Simulation summary

At the r2SCAN+SOC level, rhombohedral Pb2TeS (R-3m) shows a r2SCAN Eg w/ SOC of 0.15 eV. At the r2SCAN+rVV10 level, Ba2Pt3AgBi4 (P-4m2) shows a L* (CIELAB colour) of 71, a CIELAB red-green coordinate a* of 0.00, a colour coordinate b* of -3 and a chroma (C*ab) of 3. At the r²SCAN level, hexagonal SnHfIr2 (P6_3/mmc) shows a mean net atomic charge of Ir from Bader analysis of -1.31 e, a mean net atomic charge of Hf from Bader analysis of 1.88 e and a mean net atomic charge of Sn from Bader analysis of 0.74 e. At the r²SCAN level, orthorhombic indium (Cmcm) shows a L* (CIELAB colour) of 96, a CIELAB red-green coordinate a* of 0.00, a colour coordinate b* of 0.00 and a chroma (C*ab) of 1. At the r2SCAN+SOC level, CsH2BrF8 (C2/m) shows a spin splitting ΔEVB of 0.00 meV, a valence-band spin-splitting constant of 0.00 eV Å, a SOC-induced conduction-band spin splitting of 0.00 meV and a coefficient α of the linear-in-k spin splitting in the conduction band of 0.00 eV Å. According to r2SCAN+rVV10, triclinic C15H11NO4 (P-1) has a VB1–VB2 splitting of 0.30 eV. At the HSE06 level, NiCrTeO6 (P-31c) shows a calculated Eg^dir of 1.87 eV. According to r²SCAN, monoclinic Pt2NaK3O6 (C2/m) has a Pt–O nearest-neighbor distance of 2.07 Å, a Na–O nearest-neighbor distance of 2.26 Å and a K–O nearest-neighbor distance of 2.56 Å. According to r2SCAN+U+rVV10, trigonal Mn2LiK3Br9 (P-3m1) has a 3d-projected local density of states at the Fermi level per eV per manganese atom of 0.22 and a 4p-projected local density of states at the Fermi level per eV per bromine atom of 0.15. According to r2SCAN+rVV10, tetragonal MnSrC (P4/nmm) has an interband ε2 at 3 eV of 5.4 and an interband ε2 at 5 eV of 5.1. At the r²SCAN level, orthorhombic ZnRhZr (Cmcm) shows a plasma frequency ωp of 4.79 eV, a root mean square (RMS) electron velocity on the Fermi surface of 5.54 ×10⁵ m/s, a product of electrical resistivity ρ and carrier mean free path λ of 13.2 ×10⁻¹⁶ Ω m², a smallest principal plasma frequency of 3.68 eV, a ħω_p (max) of 5.70 eV and a resistivity–mean free path product along the best axis of 10.5 ×10⁻¹⁶ Ω m². At the r²SCAN level, hexagonal Hg2Yb (P6/mmm) shows a ρλ along the worst axis of 16.5 ×10⁻¹⁶ Ω m². According to r²SCAN, monoclinic Zn4Cu4Sr3 (C2/m) has a mean net atomic charge of Sr from Bader analysis of 1.36 e, a mean net atomic charge of Cu from Bader analysis of -0.60 e and a mean net atomic charge of Zn from Bader analysis of -0.42 e. According to r²SCAN, cubic AlMoMn2 (Fm-3m) has an interband ε2 at 3 eV of 21 and an interband ε2 at 5 eV of 9.3. According to HSE06, monoclinic POCl2F (P2_1/c) has a calculated E_gap of 6.89 eV. At the r²SCAN level, monoclinic ScTmLi2Se4 (P2/m) shows a mean atoms-in-molecules (AIM) basin volume for Li of 4.0 Å^3, a mean atoms-in-molecules (AIM) basin volume for Tm of 14.7 Å^3, a mean atoms-in-molecules (AIM) basin volume for Sc of 10.8 Å^3 and a mean atoms-in-molecules (AIM) basin volume for Se of 34.7 Å^3. At the r2SCAN+U level, LaMnSbO6 (P312) shows a shear modulus of 61.0 GPa, a modulus of elasticity of 161 GPa, a Poisson's coefficient ν of 0.32, a ρ of 5.74 g/cm^3, an inverse volume compressibility of 147 GPa and a universal anisotropic index of 0.84. At the r²SCAN level, trigonal Ga3Fe2Mn4 (P-3m1) shows a bare Drude plasma energy of 5.50 eV, a lowest principal unscreened plasma frequency of 4.93 eV, a lowest-energy plasmon of 15.70 eV, a Q_LSP (−ε′/ε″) at 633 nm of 0.10, a percentage of solar radiation absorbed by an opaque slab of 42 % and a luminous transmittance T_lum for a 10 nm thin film of 30 %. According to r²SCAN, hexagonal Ga3AuPd2Mg3 (P-62m) has a calculated E_gap of 0.00 eV. According to r²SCAN, CuZn2GaS4 (I-42m) has a principal component of the electric field gradient at the sulfur site of 5.68 ×10²¹ V/m², an EFG asymmetry parameter η at the S site of 0.56, a S NQCC (absolute value) of 9.54 MHz and a highest ν_NQR(S) of 5.01 MHz. According to r2SCAN+U, monoclinic TiMn7Ca3Sr5O24 (Cm) has a volume magnetization μ0M of 0.081 T. At the r²SCAN level, orthorhombic CuLuS2 (Pnma) shows a calculated E_gap of 1.93 eV. According to r2SCAN+rVV10, TlPrIn2I6 (R3) has a cell volume per atom of 45.7 A^3/atom. According to HSE06, CsRu2O8 (R-3m) has a maximum magnitude of the atomic-sphere moment μ(Ru) of 0.20 μ_B. According to r2SCAN+rVV10, triclinic C12H8ClNO5S (P-1) has a 2p-projected electron count per C site in the occupied bands of 2.8, a carbon 2p band centre (filled states only, valence band top at zero) of -4.58 eV, a 1s-projected electron count per H site in the occupied bands of 0.7, a hydrogen 1s band centre (filled states only, valence band top at zero) of -5.59 eV, a 2p-projected electron count per O site in the occupied bands of 4.5 and an oxygen 2p band centre (filled states only, valence band top at zero) of -3.74 eV. According to r²SCAN, monoclinic CuNiLa2 (P2_1/m) has a C11 of 51.8 GPa, a C12 of 43.5 GPa, a C13 of 36.8 GPa, a C22 of 70.9 GPa, a C23 of 34.4 GPa and a C33 of 64.7 GPa. At the r2SCAN+rVV10 level, monoclinic C8H15Cl3HgN2 (Cc) shows a C11 of 27.3 GPa, a C12 of 7.1 GPa, a C13 of 7.3 GPa, a C22 of 15.6 GPa, a C23 of 6.2 GPa and a C33 of 20.7 GPa. At the r²SCAN level, hexagonal GaTi4GeN2 (P-6m2) shows a C11 of 301 GPa, a C12 of 95.5 GPa, a C13 of 122 GPa, a C33 of 313 GPa and a C44 of 132 GPa. At the r2SCAN+rVV10 shifted to the HSE06 gap level, orthorhombic SnCs2Te4 (Pnma) shows a calculated onset–gap separation (E_onset − E_gap) of 0.06 eV, a photon energy hν at the 10 per micron onset of direct absorption of 1.69 eV, an absorption coefficient at 589 nm from direct transitions of 28 per μm and a limiting efficiency of a 0.5-micrometre-thick solar cell based on the direct absorption spectrum of 30.8 %. At the r2SCAN+U level, orthorhombic Ti3Fe9O16 (Pnnm) shows a Fe–O nearest-neighbor distance of 1.88 Å and a Ti–O nearest-neighbor distance of 1.94 Å. According to r²SCAN, CaLaAlO4 (I4mm) has a cell volume per atom of 12.1 A^3/atom. According to r2SCAN+rVV10, cubic Cs2NaCmCl6 (Fm-3m) has a magnetic moment per Cm site of 6.65 μ_B.